Relaxed structures from a DFT study of an adlayer of CH on Ir(100)

They can include metastable forms and reference structures, such as a clean host or a free molecule. Learned potentials proposed many of the starting structures, and made any amorphous part.

A slab (CHIr80), relaxed in rev-vdW-DF2 with the first 48 atoms held:
82
Lattice="10.9144 0 0 0 10.9144 0 0 0 25" pbc="T T F"
Ir 0 0 6
Ir 2.729 0 6
Ir 5.457 0 6
Ir 8.186 0 6
Ir 0 2.729 6
Ir 2.729 2.729 6
Ir 5.457 2.729 6
Ir 8.186 2.729 6
Ir 0 5.457 6
Ir 2.729 5.457 6
Ir 5.457 5.457 6
Ir 8.186 5.457 6
Ir 0 8.186 6
Ir 2.729 8.186 6
Ir 5.457 8.186 6
Ir 8.186 8.186 6
Ir 1.364 1.364 7.929
Ir 4.093 1.364 7.929
Ir 6.822 1.364 7.929
Ir 9.55 1.364 7.929
Ir 1.364 4.093 7.929
Ir 4.093 4.093 7.929
Ir 6.822 4.093 7.929
Ir 9.55 4.093 7.929
Ir 1.364 6.822 7.929
Ir 4.093 6.822 7.929
Ir 6.822 6.822 7.929
Ir 9.55 6.822 7.929
Ir 1.364 9.55 7.929
Ir 4.093 9.55 7.929
Ir 6.822 9.55 7.929
Ir 9.55 9.55 7.929
Ir 0 0 9.859
Ir 2.729 0 9.859
Ir 5.457 0 9.859
Ir 8.186 0 9.859
Ir 0 2.729 9.859
Ir 2.729 2.729 9.859
Ir 5.457 2.729 9.859
Ir 8.186 2.729 9.859
Ir 0 5.457 9.859
Ir 2.729 5.457 9.859
Ir 5.457 5.457 9.859
Ir 8.186 5.457 9.859
Ir 0 8.186 9.859
Ir 2.729 8.186 9.859
Ir 5.457 8.186 9.859
Ir 8.186 8.186 9.859
Ir 1.364 1.363 11.818
Ir 4.099 1.359 11.813
Ir 6.822 1.367 11.824
Ir 9.544 1.359 11.813
Ir 1.364 4.093 11.764
Ir 4.095 4.093 11.818
Ir 6.822 4.093 11.83
Ir 9.548 4.093 11.818
Ir 1.364 6.823 11.818
Ir 4.099 6.827 11.813
Ir 6.822 6.818 11.824
Ir 9.544 6.827 11.813
Ir 1.364 9.55 11.829
Ir 4.09 9.55 11.824
Ir 6.822 9.55 11.814
Ir 9.553 9.55 11.824
Ir 2.731 0.007 13.637
Ir 5.458 -0.001 13.639
Ir 8.185 -0.001 13.639
Ir 10.912 0.007 13.637
Ir 5.45 2.727 13.637
Ir 8.193 2.727 13.637
Ir 5.45 5.459 13.637
Ir 8.193 5.459 13.637
Ir 2.731 8.179 13.637
Ir 5.458 8.187 13.639
Ir 8.185 8.187 13.639
Ir 10.912 8.178 13.637
Ir 0.018 2.746 13.689
Ir 2.711 2.746 13.689
Ir 0.018 5.439 13.689
Ir 2.711 5.439 13.689
C 1.364 4.093 14.689
H 1.364 4.093 15.791

A slab (C4H4Ir80), relaxed in rev-vdW-DF2 with the first 48 atoms held:
88
Lattice="10.9144 0 0 0 10.9144 0 0 0 25" pbc="T T F"
Ir 0 0 6
Ir 2.729 0 6
Ir 5.457 0 6
Ir 8.186 0 6
Ir 0 2.729 6
Ir 2.729 2.729 6
Ir 5.457 2.729 6
Ir 8.186 2.729 6
Ir 0 5.457 6
Ir 2.729 5.457 6
Ir 5.457 5.457 6
Ir 8.186 5.457 6
Ir 0 8.186 6
Ir 2.729 8.186 6
Ir 5.457 8.186 6
Ir 8.186 8.186 6
Ir 1.364 1.364 7.929
Ir 4.093 1.364 7.929
Ir 6.822 1.364 7.929
Ir 9.55 1.364 7.929
Ir 1.364 4.093 7.929
Ir 4.093 4.093 7.929
Ir 6.822 4.093 7.929
Ir 9.55 4.093 7.929
Ir 1.364 6.822 7.929
Ir 4.093 6.822 7.929
Ir 6.822 6.822 7.929
Ir 9.55 6.822 7.929
Ir 1.364 9.55 7.929
Ir 4.093 9.55 7.929
Ir 6.822 9.55 7.929
Ir 9.55 9.55 7.929
Ir 0 0 9.859
Ir 2.729 0 9.859
Ir 5.457 0 9.859
Ir 8.186 0 9.859
Ir 0 2.729 9.859
Ir 2.729 2.729 9.859
Ir 5.457 2.729 9.859
Ir 8.186 2.729 9.859
Ir 0 5.457 9.859
Ir 2.729 5.457 9.859
Ir 5.457 5.457 9.859
Ir 8.186 5.457 9.859
Ir 0 8.186 9.859
Ir 2.729 8.186 9.859
Ir 5.457 8.186 9.859
Ir 8.186 8.186 9.859
Ir 1.366 1.363 11.803
Ir 4.103 1.362 11.823
Ir 6.824 1.374 11.823
Ir 9.548 1.363 11.762
Ir 1.366 4.095 11.762
Ir 4.091 4.083 11.823
Ir 6.812 4.095 11.823
Ir 9.548 4.095 11.804
Ir 1.354 6.819 11.823
Ir 4.091 6.82 11.804
Ir 6.823 6.82 11.762
Ir 9.548 6.831 11.823
Ir 1.367 9.54 11.823
Ir 4.091 9.552 11.762
Ir 6.823 9.552 11.803
Ir 9.56 9.552 11.823
Ir 5.457 2.729 13.632
Ir 0 8.186 13.632
Ir 8.201 0.015 13.676
Ir 10.897 0.035 13.678
Ir 2.694 2.747 13.678
Ir 8.221 2.711 13.678
Ir 0.018 5.422 13.678
Ir 2.713 5.442 13.676
Ir 5.475 5.492 13.678
Ir 8.171 5.472 13.676
Ir 2.763 8.204 13.678
Ir 8.151 8.168 13.678
Ir 2.744 10.899 13.676
Ir 5.439 10.88 13.678
Ir 0 2.729 13.765
Ir 5.457 8.186 13.766
C 9.543 1.357 14.699
C 1.371 4.1 14.699
C 6.829 6.815 14.699
C 4.086 9.557 14.699
H 9.529 1.343 15.801
H 1.386 4.114 15.8
H 6.843 6.8 15.8
H 4.072 9.571 15.801

A slab (C4H4Ir80), relaxed in rev-vdW-DF2 with the first 48 atoms held:
88
Lattice="10.9144 0 0 0 10.9144 0 0 0 25" pbc="T T F"
Ir 0 0 6
Ir 2.729 0 6
Ir 5.457 0 6
Ir 8.186 0 6
Ir 0 2.729 6
Ir 2.729 2.729 6
Ir 5.457 2.729 6
Ir 8.186 2.729 6
Ir 0 5.457 6
Ir 2.729 5.457 6
Ir 5.457 5.457 6
Ir 8.186 5.457 6
Ir 0 8.186 6
Ir 2.729 8.186 6
Ir 5.457 8.186 6
Ir 8.186 8.186 6
Ir 1.364 1.364 7.929
Ir 4.093 1.364 7.929
Ir 6.822 1.364 7.929
Ir 9.55 1.364 7.929
Ir 1.364 4.093 7.929
Ir 4.093 4.093 7.929
Ir 6.822 4.093 7.929
Ir 9.55 4.093 7.929
Ir 1.364 6.822 7.929
Ir 4.093 6.822 7.929
Ir 6.822 6.822 7.929
Ir 9.55 6.822 7.929
Ir 1.364 9.55 7.929
Ir 4.093 9.55 7.929
Ir 6.822 9.55 7.929
Ir 9.55 9.55 7.929
Ir 0 0 9.859
Ir 2.729 0 9.859
Ir 5.457 0 9.859
Ir 8.186 0 9.859
Ir 0 2.729 9.859
Ir 2.729 2.729 9.859
Ir 5.457 2.729 9.859
Ir 8.186 2.729 9.859
Ir 0 5.457 9.859
Ir 2.729 5.457 9.859
Ir 5.457 5.457 9.859
Ir 8.186 5.457 9.859
Ir 0 8.186 9.859
Ir 2.729 8.186 9.859
Ir 5.457 8.186 9.859
Ir 8.186 8.186 9.859
Ir 1.364 1.364 11.822
Ir 4.093 1.364 11.799
Ir 6.821 1.365 11.822
Ir 9.55 1.365 11.799
Ir 1.364 4.093 11.762
Ir 4.093 4.093 11.822
Ir 6.822 4.093 11.763
Ir 9.55 4.093 11.822
Ir 1.364 6.822 11.822
Ir 4.093 6.821 11.799
Ir 6.822 6.822 11.822
Ir 9.55 6.822 11.799
Ir 1.364 9.55 11.763
Ir 4.093 9.55 11.822
Ir 6.822 9.55 11.763
Ir 9.55 9.55 11.822
Ir 0.017 2.745 13.678
Ir 2.713 2.744 13.678
Ir 5.473 2.744 13.678
Ir 8.169 2.746 13.679
Ir 0.016 5.441 13.678
Ir 2.712 5.44 13.678
Ir 5.474 5.44 13.678
Ir 8.171 5.442 13.678
Ir 0.017 8.203 13.679
Ir 2.713 8.202 13.678
Ir 5.473 8.201 13.678
Ir 8.169 8.203 13.678
Ir 0.016 10.899 13.678
Ir 2.712 10.898 13.678
Ir 5.474 10.897 13.678
Ir 8.17 10.898 13.678
C 1.366 4.094 14.689
C 6.821 4.093 14.69
C 1.363 9.549 14.69
C 6.822 9.552 14.689
H 1.365 4.094 15.791
H 6.822 4.093 15.792
H 1.363 9.55 15.792
H 6.822 9.551 15.791

A slab (C4H4Ir80), relaxed in rev-vdW-DF2 with the first 48 atoms held:
88
Lattice="10.9144 0 0 0 10.9144 0 0 0 25" pbc="T T F"
Ir 0 0 6
Ir 2.729 0 6
Ir 5.457 0 6
Ir 8.186 0 6
Ir 0 2.729 6
Ir 2.729 2.729 6
Ir 5.457 2.729 6
Ir 8.186 2.729 6
Ir 0 5.457 6
Ir 2.729 5.457 6
Ir 5.457 5.457 6
Ir 8.186 5.457 6
Ir 0 8.186 6
Ir 2.729 8.186 6
Ir 5.457 8.186 6
Ir 8.186 8.186 6
Ir 1.364 1.364 7.929
Ir 4.093 1.364 7.929
Ir 6.822 1.364 7.929
Ir 9.55 1.364 7.929
Ir 1.364 4.093 7.929
Ir 4.093 4.093 7.929
Ir 6.822 4.093 7.929
Ir 9.55 4.093 7.929
Ir 1.364 6.822 7.929
Ir 4.093 6.822 7.929
Ir 6.822 6.822 7.929
Ir 9.55 6.822 7.929
Ir 1.364 9.55 7.929
Ir 4.093 9.55 7.929
Ir 6.822 9.55 7.929
Ir 9.55 9.55 7.929
Ir 0 0 9.859
Ir 2.729 0 9.859
Ir 5.457 0 9.859
Ir 8.186 0 9.859
Ir 0 2.729 9.859
Ir 2.729 2.729 9.859
Ir 5.457 2.729 9.859
Ir 8.186 2.729 9.859
Ir 0 5.457 9.859
Ir 2.729 5.457 9.859
Ir 5.457 5.457 9.859
Ir 8.186 5.457 9.859
Ir 0 8.186 9.859
Ir 2.729 8.186 9.859
Ir 5.457 8.186 9.859
Ir 8.186 8.186 9.859
Ir 1.364 1.364 11.817
Ir 4.1 1.364 11.811
Ir 6.822 1.364 11.769
Ir 9.543 1.364 11.811
Ir 1.364 4.093 11.769
Ir 4.085 4.093 11.811
Ir 6.821 4.093 11.817
Ir 9.557 4.093 11.811
Ir 1.364 6.822 11.817
Ir 4.1 6.822 11.811
Ir 6.821 6.822 11.769
Ir 9.543 6.822 11.811
Ir 1.364 9.55 11.769
Ir 4.086 9.55 11.811
Ir 6.822 9.55 11.817
Ir 9.557 9.55 11.811
Ir 5.471 0.022 13.679
Ir 8.173 0.021 13.679
Ir 5.471 2.707 13.679
Ir 8.172 2.707 13.679
Ir 0.013 2.75 13.679
Ir 2.715 2.75 13.679
Ir 0.013 5.436 13.679
Ir 2.715 5.436 13.679
Ir 5.47 5.479 13.679
Ir 8.172 5.479 13.679
Ir 0.013 8.207 13.679
Ir 2.715 8.207 13.679
Ir 5.471 8.164 13.679
Ir 8.172 8.165 13.679
Ir 0.014 10.893 13.679
Ir 2.715 10.893 13.679
C 6.821 1.364 14.692
C 1.365 4.093 14.691
C 6.821 6.821 14.692
C 1.363 9.551 14.692
H 6.821 1.364 15.794
H 1.365 4.093 15.793
H 6.821 6.822 15.793
H 1.363 9.551 15.794

A slab (C4H4Ir80), relaxed in rev-vdW-DF2 with the first 48 atoms held:
88
Lattice="10.9144 0 0 0 10.9144 0 0 0 25" pbc="T T F"
Ir 0 0 6
Ir 2.729 0 6
Ir 5.457 0 6
Ir 8.186 0 6
Ir 0 2.729 6
Ir 2.729 2.729 6
Ir 5.457 2.729 6
Ir 8.186 2.729 6
Ir 0 5.457 6
Ir 2.729 5.457 6
Ir 5.457 5.457 6
Ir 8.186 5.457 6
Ir 0 8.186 6
Ir 2.729 8.186 6
Ir 5.457 8.186 6
Ir 8.186 8.186 6
Ir 1.364 1.364 7.929
Ir 4.093 1.364 7.929
Ir 6.822 1.364 7.929
Ir 9.55 1.364 7.929
Ir 1.364 4.093 7.929
Ir 4.093 4.093 7.929
Ir 6.822 4.093 7.929
Ir 9.55 4.093 7.929
Ir 1.364 6.822 7.929
Ir 4.093 6.822 7.929
Ir 6.822 6.822 7.929
Ir 9.55 6.822 7.929
Ir 1.364 9.55 7.929
Ir 4.093 9.55 7.929
Ir 6.822 9.55 7.929
Ir 9.55 9.55 7.929
Ir 0 0 9.859
Ir 2.729 0 9.859
Ir 5.457 0 9.859
Ir 8.186 0 9.859
Ir 0 2.729 9.859
Ir 2.729 2.729 9.859
Ir 5.457 2.729 9.859
Ir 8.186 2.729 9.859
Ir 0 5.457 9.859
Ir 2.729 5.457 9.859
Ir 5.457 5.457 9.859
Ir 8.186 5.457 9.859
Ir 0 8.186 9.859
Ir 2.729 8.186 9.859
Ir 5.457 8.186 9.859
Ir 8.186 8.186 9.859
Ir 1.358 1.363 11.813
Ir 4.094 1.363 11.81
Ir 6.822 1.369 11.762
Ir 9.545 1.357 11.819
Ir 1.367 4.093 11.767
Ir 4.09 4.093 11.812
Ir 6.817 4.093 11.824
Ir 9.554 4.093 11.803
Ir 1.358 6.823 11.813
Ir 4.094 6.823 11.811
Ir 6.822 6.817 11.762
Ir 9.545 6.829 11.82
Ir 9.567 9.55 11.823
Ir 1.363 9.55 11.834
Ir 4.092 9.55 11.757
Ir 6.826 9.55 11.806
Ir 10.912 0.006 13.632
Ir 10.912 8.18 13.632
Ir 8.153 0.021 13.677
Ir 2.712 2.748 13.678
Ir 5.473 2.693 13.677
Ir 8.173 2.712 13.676
Ir 0.016 2.752 13.681
Ir 0.016 5.435 13.681
Ir 2.712 5.438 13.678
Ir 5.473 5.493 13.678
Ir 8.173 5.475 13.676
Ir 2.761 8.201 13.677
Ir 8.153 8.166 13.677
Ir 2.762 10.899 13.678
Ir 5.455 8.194 13.758
Ir 5.455 10.907 13.758
C 6.829 1.372 14.697
C 1.365 4.093 14.692
C 6.829 6.814 14.696
C 4.08 9.55 14.704
H 6.843 1.383 15.798
H 1.365 4.092 15.794
H 6.844 6.803 15.798
H 4.055 9.55 15.805

A slab (C6H6Ir80), relaxed in rev-vdW-DF2 with the first 48 atoms held:
92
Lattice="10.9144 0 0 0 10.9144 0 0 0 25" pbc="T T F"
Ir 0 0 6
Ir 2.729 0 6
Ir 5.457 0 6
Ir 8.186 0 6
Ir 0 2.729 6
Ir 2.729 2.729 6
Ir 5.457 2.729 6
Ir 8.186 2.729 6
Ir 0 5.457 6
Ir 2.729 5.457 6
Ir 5.457 5.457 6
Ir 8.186 5.457 6
Ir 0 8.186 6
Ir 2.729 8.186 6
Ir 5.457 8.186 6
Ir 8.186 8.186 6
Ir 1.364 1.364 7.929
Ir 4.093 1.364 7.929
Ir 6.822 1.364 7.929
Ir 9.55 1.364 7.929
Ir 1.364 4.093 7.929
Ir 4.093 4.093 7.929
Ir 6.822 4.093 7.929
Ir 9.55 4.093 7.929
Ir 1.364 6.822 7.929
Ir 4.093 6.822 7.929
Ir 6.822 6.822 7.929
Ir 9.55 6.822 7.929
Ir 1.364 9.55 7.929
Ir 4.093 9.55 7.929
Ir 6.822 9.55 7.929
Ir 9.55 9.55 7.929
Ir 0 0 9.859
Ir 2.729 0 9.859
Ir 5.457 0 9.859
Ir 8.186 0 9.859
Ir 0 2.729 9.859
Ir 2.729 2.729 9.859
Ir 5.457 2.729 9.859
Ir 8.186 2.729 9.859
Ir 0 5.457 9.859
Ir 2.729 5.457 9.859
Ir 5.457 5.457 9.859
Ir 8.186 5.457 9.859
Ir 0 8.186 9.859
Ir 2.729 8.186 9.859
Ir 5.457 8.186 9.859
Ir 8.186 8.186 9.859
Ir 1.364 1.364 11.747
Ir 4.093 4.093 11.75
Ir 6.822 6.822 11.747
Ir 4.099 1.364 11.82
Ir 6.822 1.364 11.809
Ir 9.544 1.364 11.82
Ir 1.364 4.099 11.82
Ir 6.822 4.087 11.82
Ir 9.55 4.093 11.75
Ir 1.364 6.822 11.809
Ir 4.087 6.822 11.82
Ir 9.556 6.822 11.82
Ir 1.364 9.544 11.82
Ir 4.093 9.55 11.75
Ir 6.822 9.556 11.82
Ir 9.55 9.55 11.75
Ir 0.009 0.008 13.741
Ir 2.72 0.009 13.741
Ir 0.009 2.719 13.741
Ir 2.72 2.72 13.741
Ir 5.424 2.762 13.674
Ir 8.219 2.761 13.673
Ir 2.761 5.425 13.673
Ir 10.881 5.424 13.673
Ir 5.466 5.467 13.741
Ir 8.177 5.466 13.741
Ir 2.762 8.219 13.673
Ir 5.466 8.177 13.741
Ir 8.177 8.177 13.741
Ir 10.882 8.218 13.673
Ir 5.424 10.882 13.673
Ir 8.219 10.881 13.673
C 1.364 1.364 14.708
C 4.094 4.092 14.7
C 9.55 4.093 14.7
C 6.821 6.822 14.708
C 4.093 9.55 14.7
C 9.549 9.551 14.7
H 1.364 1.364 15.81
H 4.094 4.092 15.802
H 9.55 4.093 15.802
H 6.821 6.822 15.81
H 4.093 9.55 15.802
H 9.549 9.551 15.802

A slab (C6H6Ir80), relaxed in rev-vdW-DF2 with the first 48 atoms held:
92
Lattice="10.9144 0 0 0 10.9144 0 0 0 25" pbc="T T F"
Ir 0 0 6
Ir 2.729 0 6
Ir 5.457 0 6
Ir 8.186 0 6
Ir 0 2.729 6
Ir 2.729 2.729 6
Ir 5.457 2.729 6
Ir 8.186 2.729 6
Ir 0 5.457 6
Ir 2.729 5.457 6
Ir 5.457 5.457 6
Ir 8.186 5.457 6
Ir 0 8.186 6
Ir 2.729 8.186 6
Ir 5.457 8.186 6
Ir 8.186 8.186 6
Ir 1.364 1.364 7.929
Ir 4.093 1.364 7.929
Ir 6.822 1.364 7.929
Ir 9.55 1.364 7.929
Ir 1.364 4.093 7.929
Ir 4.093 4.093 7.929
Ir 6.822 4.093 7.929
Ir 9.55 4.093 7.929
Ir 1.364 6.822 7.929
Ir 4.093 6.822 7.929
Ir 6.822 6.822 7.929
Ir 9.55 6.822 7.929
Ir 1.364 9.55 7.929
Ir 4.093 9.55 7.929
Ir 6.822 9.55 7.929
Ir 9.55 9.55 7.929
Ir 0 0 9.859
Ir 2.729 0 9.859
Ir 5.457 0 9.859
Ir 8.186 0 9.859
Ir 0 2.729 9.859
Ir 2.729 2.729 9.859
Ir 5.457 2.729 9.859
Ir 8.186 2.729 9.859
Ir 0 5.457 9.859
Ir 2.729 5.457 9.859
Ir 5.457 5.457 9.859
Ir 8.186 5.457 9.859
Ir 0 8.186 9.859
Ir 2.729 8.186 9.859
Ir 5.457 8.186 9.859
Ir 8.186 8.186 9.859
Ir 1.365 1.363 11.748
Ir 9.549 4.094 11.748
Ir 6.822 6.819 11.748
Ir 4.09 9.551 11.748
Ir 4.097 1.364 11.822
Ir 6.826 1.359 11.813
Ir 9.545 1.36 11.827
Ir 1.365 4.093 11.809
Ir 4.093 4.091 11.752
Ir 6.821 4.087 11.821
Ir 1.363 6.822 11.752
Ir 4.091 6.82 11.808
Ir 9.55 6.826 11.821
Ir 1.358 9.55 11.821
Ir 6.825 9.553 11.829
Ir 9.546 9.555 11.813
Ir 8.185 -0.001 13.63
Ir 0.03 0.032 13.676
Ir 2.727 0 13.742
Ir 0.009 2.737 13.74
Ir 2.718 2.729 13.744
Ir 5.421 2.765 13.674
Ir 8.217 2.759 13.676
Ir 0 5.446 13.743
Ir 2.729 5.458 13.743
Ir 5.457 5.467 13.743
Ir 8.186 5.456 13.742
Ir 0.035 8.149 13.674
Ir 2.739 8.185 13.744
Ir 5.447 8.176 13.742
Ir 8.154 8.154 13.676
Ir 5.425 10.883 13.676
C 1.359 1.361 14.703
C 4.097 4.089 14.706
C 9.547 4.088 14.703
C 1.36 6.826 14.706
C 6.827 6.827 14.704
C 4.098 9.556 14.704
H 1.345 1.351 15.805
H 4.108 4.077 15.807
H 9.538 4.074 15.805
H 1.348 6.837 15.807
H 6.833 6.838 15.805
H 4.11 9.562 15.805

A slab (C6H6Ir80), relaxed in rev-vdW-DF2 with the first 48 atoms held:
92
Lattice="10.9144 0 0 0 10.9144 0 0 0 25" pbc="T T F"
Ir 0 0 6
Ir 2.729 0 6
Ir 5.457 0 6
Ir 8.186 0 6
Ir 0 2.729 6
Ir 2.729 2.729 6
Ir 5.457 2.729 6
Ir 8.186 2.729 6
Ir 0 5.457 6
Ir 2.729 5.457 6
Ir 5.457 5.457 6
Ir 8.186 5.457 6
Ir 0 8.186 6
Ir 2.729 8.186 6
Ir 5.457 8.186 6
Ir 8.186 8.186 6
Ir 1.364 1.364 7.929
Ir 4.093 1.364 7.929
Ir 6.822 1.364 7.929
Ir 9.55 1.364 7.929
Ir 1.364 4.093 7.929
Ir 4.093 4.093 7.929
Ir 6.822 4.093 7.929
Ir 9.55 4.093 7.929
Ir 1.364 6.822 7.929
Ir 4.093 6.822 7.929
Ir 6.822 6.822 7.929
Ir 9.55 6.822 7.929
Ir 1.364 9.55 7.929
Ir 4.093 9.55 7.929
Ir 6.822 9.55 7.929
Ir 9.55 9.55 7.929
Ir 0 0 9.859
Ir 2.729 0 9.859
Ir 5.457 0 9.859
Ir 8.186 0 9.859
Ir 0 2.729 9.859
Ir 2.729 2.729 9.859
Ir 5.457 2.729 9.859
Ir 8.186 2.729 9.859
Ir 0 5.457 9.859
Ir 2.729 5.457 9.859
Ir 5.457 5.457 9.859
Ir 8.186 5.457 9.859
Ir 0 8.186 9.859
Ir 2.729 8.186 9.859
Ir 5.457 8.186 9.859
Ir 8.186 8.186 9.859
Ir 6.821 6.822 11.75
Ir 1.364 1.364 11.803
Ir 4.092 1.364 11.819
Ir 6.822 1.364 11.75
Ir 9.551 1.364 11.819
Ir 1.364 4.093 11.834
Ir 4.09 4.093 11.753
Ir 6.821 4.093 11.809
Ir 9.553 4.093 11.752
Ir 1.364 6.822 11.803
Ir 4.092 6.822 11.819
Ir 9.551 6.821 11.819
Ir 1.364 9.55 11.834
Ir 4.09 9.55 11.753
Ir 6.822 9.55 11.809
Ir 9.553 9.55 11.753
Ir 5.467 -0.001 13.745
Ir 2.762 2.747 13.673
Ir 5.467 2.73 13.745
Ir 8.176 2.73 13.744
Ir 10.881 2.747 13.672
Ir 2.762 5.439 13.673
Ir 10.881 5.439 13.673
Ir 5.467 5.456 13.745
Ir 8.176 5.455 13.745
Ir 2.762 8.203 13.672
Ir 5.467 8.188 13.744
Ir 8.175 8.186 13.744
Ir 10.881 8.204 13.672
Ir 2.763 10.896 13.673
Ir 8.176 10.913 13.744
Ir 10.881 10.897 13.672
C 6.821 1.364 14.712
C 4.08 4.093 14.702
C 9.564 4.093 14.702
C 6.821 6.821 14.712
C 4.08 9.551 14.702
C 9.563 9.55 14.702
H 6.821 1.364 15.815
H 4.058 4.093 15.804
H 9.585 4.093 15.804
H 6.821 6.821 15.814
H 9.585 9.55 15.804
H 4.058 9.551 15.804

A slab (C6H6Ir80), relaxed in rev-vdW-DF2 with the first 48 atoms held:
92
Lattice="10.9144 0 0 0 10.9144 0 0 0 25" pbc="T T F"
Ir 0 0 6
Ir 2.729 0 6
Ir 5.457 0 6
Ir 8.186 0 6
Ir 0 2.729 6
Ir 2.729 2.729 6
Ir 5.457 2.729 6
Ir 8.186 2.729 6
Ir 0 5.457 6
Ir 2.729 5.457 6
Ir 5.457 5.457 6
Ir 8.186 5.457 6
Ir 0 8.186 6
Ir 2.729 8.186 6
Ir 5.457 8.186 6
Ir 8.186 8.186 6
Ir 1.364 1.364 7.929
Ir 4.093 1.364 7.929
Ir 6.822 1.364 7.929
Ir 9.55 1.364 7.929
Ir 1.364 4.093 7.929
Ir 4.093 4.093 7.929
Ir 6.822 4.093 7.929
Ir 9.55 4.093 7.929
Ir 1.364 6.822 7.929
Ir 4.093 6.822 7.929
Ir 6.822 6.822 7.929
Ir 9.55 6.822 7.929
Ir 1.364 9.55 7.929
Ir 4.093 9.55 7.929
Ir 6.822 9.55 7.929
Ir 9.55 9.55 7.929
Ir 0 0 9.859
Ir 2.729 0 9.859
Ir 5.457 0 9.859
Ir 8.186 0 9.859
Ir 0 2.729 9.859
Ir 2.729 2.729 9.859
Ir 5.457 2.729 9.859
Ir 8.186 2.729 9.859
Ir 0 5.457 9.859
Ir 2.729 5.457 9.859
Ir 5.457 5.457 9.859
Ir 8.186 5.457 9.859
Ir 0 8.186 9.859
Ir 2.729 8.186 9.859
Ir 5.457 8.186 9.859
Ir 8.186 8.186 9.859
Ir 1.359 1.363 11.805
Ir 4.093 1.363 11.81
Ir 6.822 1.365 11.751
Ir 9.544 1.363 11.814
Ir 1.367 4.093 11.776
Ir 4.095 4.093 11.758
Ir 6.829 4.093 11.819
Ir 9.555 4.093 11.814
Ir 1.359 6.823 11.805
Ir 4.093 6.823 11.81
Ir 6.822 6.821 11.751
Ir 9.544 6.823 11.814
Ir 1.366 9.55 11.835
Ir 4.088 9.55 11.759
Ir 6.821 9.55 11.802
Ir 9.555 9.55 11.752
Ir 5.469 0.001 13.744
Ir 0.021 2.74 13.675
Ir 5.454 2.72 13.739
Ir 8.155 2.689 13.673
Ir 2.735 2.766 13.737
Ir 0.021 5.445 13.675
Ir 2.735 5.42 13.736
Ir 5.454 5.466 13.739
Ir 8.155 5.497 13.673
Ir 2.765 8.201 13.673
Ir 5.469 8.185 13.744
Ir 8.179 8.197 13.743
Ir 10.88 8.201 13.672
Ir 2.765 10.899 13.673
Ir 8.179 10.904 13.743
Ir 10.88 10.899 13.672
C 6.83 1.364 14.71
C 1.265 4.093 14.712
C 4.175 4.093 14.718
C 6.83 6.822 14.71
C 4.084 9.55 14.702
C 9.564 9.55 14.7
H 6.844 1.375 15.811
H 1.31 4.093 15.812
H 4.113 4.093 15.817
H 6.844 6.811 15.811
H 4.059 9.55 15.804
H 9.582 9.55 15.802

A slab (C8H8Ir80), relaxed in rev-vdW-DF2 with the first 48 atoms held:
96
Lattice="10.9144 0 0 0 10.9144 0 0 0 25" pbc="T T F"
Ir 0 0 6
Ir 2.729 0 6
Ir 5.457 0 6
Ir 8.186 0 6
Ir 0 2.729 6
Ir 2.729 2.729 6
Ir 5.457 2.729 6
Ir 8.186 2.729 6
Ir 0 5.457 6
Ir 2.729 5.457 6
Ir 5.457 5.457 6
Ir 8.186 5.457 6
Ir 0 8.186 6
Ir 2.729 8.186 6
Ir 5.457 8.186 6
Ir 8.186 8.186 6
Ir 1.364 1.364 7.929
Ir 4.093 1.364 7.929
Ir 6.822 1.364 7.929
Ir 9.55 1.364 7.929
Ir 1.364 4.093 7.929
Ir 4.093 4.093 7.929
Ir 6.822 4.093 7.929
Ir 9.55 4.093 7.929
Ir 1.364 6.822 7.929
Ir 4.093 6.822 7.929
Ir 6.822 6.822 7.929
Ir 9.55 6.822 7.929
Ir 1.364 9.55 7.929
Ir 4.093 9.55 7.929
Ir 6.822 9.55 7.929
Ir 9.55 9.55 7.929
Ir 0 0 9.859
Ir 2.729 0 9.859
Ir 5.457 0 9.859
Ir 8.186 0 9.859
Ir 0 2.729 9.859
Ir 2.729 2.729 9.859
Ir 5.457 2.729 9.859
Ir 8.186 2.729 9.859
Ir 0 5.457 9.859
Ir 2.729 5.457 9.859
Ir 5.457 5.457 9.859
Ir 8.186 5.457 9.859
Ir 0 8.186 9.859
Ir 2.729 8.186 9.859
Ir 5.457 8.186 9.859
Ir 8.186 8.186 9.859
Ir 1.364 1.364 11.743
Ir 6.821 1.364 11.743
Ir 4.092 4.092 11.743
Ir 9.549 4.092 11.743
Ir 1.364 6.821 11.743
Ir 6.821 6.821 11.743
Ir 4.092 9.549 11.743
Ir 9.549 9.549 11.743
Ir 4.092 1.363 11.816
Ir 9.55 1.363 11.816
Ir 1.364 4.092 11.816
Ir 6.821 4.092 11.816
Ir 4.092 6.821 11.816
Ir 9.549 6.821 11.816
Ir 1.364 9.549 11.816
Ir 6.821 9.549 11.816
Ir 0 0.001 13.736
Ir 2.729 0.001 13.736
Ir 5.457 0 13.736
Ir 8.186 0.001 13.736
Ir 0.001 2.729 13.735
Ir 2.729 2.729 13.736
Ir 5.458 2.729 13.735
Ir 8.187 2.729 13.736
Ir 0.001 5.458 13.735
Ir 2.729 5.458 13.736
Ir 5.458 5.458 13.736
Ir 8.187 5.458 13.736
Ir 0.001 8.187 13.735
Ir 2.729 8.186 13.735
Ir 5.458 8.186 13.735
Ir 8.187 8.187 13.735
C 1.365 1.365 14.707
C 6.822 1.365 14.707
C 4.093 4.094 14.707
C 9.551 4.094 14.707
C 1.365 6.822 14.707
C 6.822 6.822 14.707
C 4.094 9.551 14.707
C 9.551 9.551 14.707
H 1.365 1.365 15.809
H 6.822 1.365 15.809
H 4.093 4.093 15.809
H 9.551 4.093 15.809
H 1.365 6.822 15.809
H 6.822 6.822 15.809
H 4.093 9.55 15.809
H 9.55 9.55 15.809
